Simulation summary

LaY2O4 [Cmcm] by DFT-r2SCAN => bulk modulus 149 GPa
Mo₃FeCoNiSr₄Ba₂O₁₈ [P3] by DFT-r2SCAN => bulk modulus 154 GPa
SnInNaTeSe₆ [C2] by r2SCAN+rVV10 => bulk modulus 25 GPa
YOCl [Pmmn] by DFT-r2SCAN => bulk modulus 25 GPa
intermetallic Ni₂Pt [P4/mmm] by DFT-r2SCAN => bulk modulus 227 GPa
Be₂ZnSeS₂ [Cmc2₁] by r2SCAN+rVV10 => bulk modulus 87 GPa
Hg₂HfSe₂ (mercury hafnium selenide) [P3̄m1] by r2SCAN+rVV10 => bulk modulus 25 GPa
AgIrO₂ (silver iridium oxide) [R3̄m] by DFT-r2SCAN => bulk modulus 168 GPa
Zr₃C₂Te [P3̄m1] by DFT-r2SCAN => bulk modulus 160 GPa
Ba₃PbBi₄O₁₂ (barium lead bismuth oxide) [P1] by DFT-r2SCAN => bulk modulus 106 GPa
Co₃Ni₂BeGe₃ (cobalt nickel beryllium germanide) [P6₃/mcm] by DFT-r2SCAN => bulk modulus 181 GPa
K₂Sc₆Te₉ (potassium scandium telluride) [P6̄2m] by DFT-PBEsol => bulk modulus 32 GPa
CdCu₂SiS₄ [I4̄2m] by DFT-r2SCAN => bulk modulus 82 GPa
Mo₂GaB₂ (molybdenum gallium boride) [I4̄m2] by DFT-r2SCAN => bulk modulus 257 GPa
SrCaB₁₀C₄N₄H₆ [Cm] by DFT-r2SCAN => bulk modulus 108 GPa
LiRhSi2O6 [C2/c] by DFT-r2SCAN => bulk modulus 133 GPa